The neutral V<sub>Sr</sub> defect (site 1 of 2) in rhombohedral Sr<sub>2</sub>NiGe in R3m, rhombohedral (pure-element reservoirs, 28-atom supercell) was studied in r²SCAN+rVV10, where its defect formation energy equals 2.4 eV.
The neutral Se<sub>Mn</sub> defect in trigonal LiZrMn<sub>2</sub>Se<sub>6</sub> in P-3m1, trigonal (pure-element reservoirs, 30-atom supercell) was studied in HSE06 (remark: doubtful: it includes the strain energy of another functional's geometry), where its defect formation energy equals 2.5 eV.
The neutral V<sub>Te</sub> defect (site 1 of 3) in monoclinic Y<sub>6</sub>InTe<sub>5</sub> in C2/m, monoclinic (pure-element reservoirs, 36-atom supercell) was studied in r²SCAN+SOC (remark: doubtful: it includes the strain energy of another functional's geometry), where its defect formation energy equals 4.1 eV.
A neutral Sr vacancy (14-fold site) in Sr5Ga2Sb in Fmmm (32-atom cell, from the pure elements) was studied in PBEsol, where its defect formation energy equals 1.0 eV.
Within r²SCAN+rVV10, the neutral Ru<sub>Cu</sub> defect in hexagonal RuNi<sub>2</sub>Cu in P-6m2, hexagonal (pure-element reservoirs, 36-atom supercell) is found to have a defect formation energy of 0.7 eV.
Within r²SCAN+SOC, a neutral Sn vacancy (next to 4 Au and 2 Cu) in Au4CuInSn6 in P1 (24-atom cell, from the pure elements) (remark: doubtful: it includes the strain energy of another functional's geometry) is found to have a defect formation energy of 1.3 eV.
Within r2SCAN, the neutral V<sub>Sn</sub> defect (5-fold site) in triclinic Sr<sub>3</sub>Pd<sub>4</sub>Sn<sub>7</sub> in P-1, triclinic (pure-element reservoirs, 28-atom supercell) is found to have a defect formation energy of 1.3 eV.
Within r²SCAN+rVV10, the neutral H<sub>i</sub> defect in monoclinic YZr<sub>5</sub>N<sub>6</sub> in C2/m, monoclinic (pure-element reservoirs, 36-atom supercell) (remark: doubtful: it includes the strain energy of another functional's geometry) is found to have a defect formation energy of 1.2 eV.
The neutral V<sub>Ru</sub> defect (next to 4 Al and 4 Ti) in trigonal Ti<sub>2</sub>TaRu<sub>6</sub>Al<sub>3</sub> in P-3m1, trigonal (pure-element reservoirs, 36-atom supercell) was studied in r2SCAN, where its defect formation energy equals 2.6 eV.
Within optPBE-vdW, a neutral Ga interstitial in YPd5Ga in P4/mmm (28-atom cell, from the pure elements) is found to have a defect formation energy of -1.7 eV.
The neutral V<sub>Ti</sub> defect (14-fold site) in orthorhombic Ti<sub>3</sub>InO in Cmcm, orthorhombic (pure-element reservoirs, 30-atom supercell) was studied in mBEEF (remark: doubtful: it includes the strain energy of another functional's geometry), where its defect formation energy equals 1.6 eV.
The neutral Mg<sub>Hf</sub> defect in tetragonal MgHf<sub>2</sub>Pd<sub>9</sub> in P4/mmm, tetragonal (pure-element reservoirs, 24-atom supercell) was studied in HSE06 (remark: doubtful: it includes the strain energy of another functional's geometry), where its defect formation energy equals 2.1 eV.
The neutral V<sub>Nb</sub> defect (site 1 of 4) in monoclinic Zr<sub>3</sub>Nb<sub>4</sub>N<sub>7</sub> in Cm, monoclinic (pure-element reservoirs, 42-atom supercell) was studied in r²SCAN+SOC (remark: doubtful: it includes the strain energy of another functional's geometry), where its defect formation energy equals 0.9 eV.
Within r2SCAN, the neutral V<sub>Al</sub> defect (14-fold site) in trigonal Pd<sub>2</sub>CuAl<sub>3</sub> in P-3m1, trigonal (pure-element reservoirs, 36-atom supercell) (remark: doubtful: it includes the strain energy of another functional's geometry) is found to have a defect formation energy of 1.3 eV.
Within WC, the neutral Sn<sub>Ge</sub> defect (site 3 of 11) in trigonal ordered Sn<sub>0.1875</sub>Ge<sub>0.6875</sub>Si<sub>0.125</sub> in P3m1, trigonal (pure-element reservoirs, 48-atom supercell) (remark: doubtful: it includes the strain energy of another functional's geometry) is found to have a defect formation energy of 0.1 eV.
Within PBEsol, the neutral V<sub>Se</sub> defect (next to 4 Hg) in trigonal Cd<sub>3</sub>Hg<sub>3</sub>S<sub>4</sub>Se<sub>2</sub> in P3m1, trigonal (pure-element reservoirs, 36-atom supercell) is found to have a defect formation energy of 1.6 eV.
The neutral V<sub>Al</sub> defect (site 3 of 3) in monoclinic Ga<sub>3</sub>Al<sub>4</sub>BN<sub>8</sub> in Cm, monoclinic (pure-element reservoirs, 32-atom supercell) was studied in SevenNet-l3i5 (machine-learned potential) (remark: doubtful: the cell, or its vacuum, may be too small for this result), where its defect formation energy equals 7.5 eV.
A neutral Pt interstitial in IrPtGe in F-43m (24-atom cell, from the pure elements) was studied in vdW-DF3-opt1, where its defect formation energy equals 2.2 eV.
The neutral V<sub>N</sub> defect (site 6 of 6) in monoclinic Ga<sub>5</sub>AlN<sub>6</sub> in Pm, monoclinic (pure-element reservoirs, 24-atom supercell) was studied in MACE-MPA-0 (machine-learned potential), where its defect formation energy equals 3.3 eV.
Within PBEsol, the neutral N<sub>i</sub> defect in C14 Laves phase Na<sub>2</sub>Ba (36-atom supercell, Ba-rich conditions) is found to have a defect formation energy of -0.3 eV.
The neutral H<sub>i</sub> defect in monoclinic WMo<sub>3</sub>Se<sub>7</sub>Te in Pm, monoclinic (pure-element reservoirs, 24-atom supercell) was studied in PBEsol (remark: doubtful: it includes the strain energy of another functional's geometry), where its defect formation energy equals 0.7 eV.
Within r2SCAN, a neutral vanadium-on-Mo antisite in tetragonal V<sub>2</sub>MoCr in P4/mmm, tetragonal (pure-element reservoirs, 32-atom supercell) is found to have a defect formation energy of 0.1 eV.
Within r2SCAN, a neutral Se-on-S antisite (site 1 of 3) in Mg2Zn2S3Se in Pm (32-atom cell, from the pure elements) is found to have a defect formation energy of 0.3 eV.
Within PBEsol, a neutral Mo vacancy (next to 2 Ti) in TiMo5Ir2 in P-4m2 (32-atom cell, from the pure elements) is found to have a defect formation energy of 2.2 eV.
The neutral V<sub>Ge</sub> defect in triclinic InGeBr<sub>3</sub> in P-1, triclinic (pure-element reservoirs, 30-atom supercell) was studied in AM05 (remark: doubtful: it includes the strain energy of another functional's geometry), where its defect formation energy equals 0.4 eV.
A neutral Sn vacancy in a sheet of Sn2HfF8 (33-atom cell, from the pure elements) was studied in HSE06 (remark: doubtful), where its defect formation energy equals 2.7 eV.
Within AM05, a neutral Sn interstitial in ScZrSnC in P-6m2 (32-atom cell, from the pure elements) (remark: doubtful: it includes the strain energy of another functional's geometry) is found to have a defect formation energy of 3.5 eV.
Within N12, the neutral V<sub>Ba</sub> defect in monoclinic BaSrSiO<sub>4</sub> in P2<sub>1</sub>/m, monoclinic (pure-element reservoirs, 28-atom supercell) (remark: doubtful: it includes the strain energy of another functional's geometry) is found to have a defect formation energy of 8.7 eV.
Within r2SCAN, the neutral H<sub>i</sub> defect in orthorhombic Ta<sub>2</sub>MoVS<sub>8</sub> in Pmm2, orthorhombic (pure-element reservoirs, 24-atom supercell) (remark: doubtful: it includes the strain energy of another functional's geometry) is found to have a defect formation energy of 0.1 eV.
Within HSE06, the neutral V<sub>Ge</sub> defect (site 2 of 8) in monoclinic Ge<sub>8</sub>S<sub>3</sub>Se<sub>4</sub>Te in Cm, monoclinic (pure-element reservoirs, 48-atom supercell) (remark: doubtful: it includes the strain energy of another functional's geometry) is found to have a defect formation energy of -0.1 eV.
Within HSE06, a neutral Co-on-Ru antisite (site 2 of 3) in Ca2Ru3CoGe4 in P-4m2 (30-atom cell, from the pure elements) (remark: doubtful: it includes the strain energy of another functional's geometry) is found to have a defect formation energy of 0.8 eV.
Within LDA, the neutral Zn<sub>Mg</sub> defect in tetragonal MgCd<sub>2</sub>ZnS<sub>4</sub> in I-4, tetragonal (pure-element reservoirs, 32-atom supercell) (remark: doubtful: it includes the strain energy of another functional's geometry) is found to have a defect formation energy of 1.5 eV.